Computed values

Within OFR2, MgAu$_2$SiTe$_4$ [I$\bar{4}$2m] is found to have a cell volume per atom of 30 Å^3/atom.
half-Heusler ZrRhBi (biaxially strained by -2% in the (001) plane) was studied in GGA-PBEsol, where its cell volume per atom equals 21 Å^3/atom.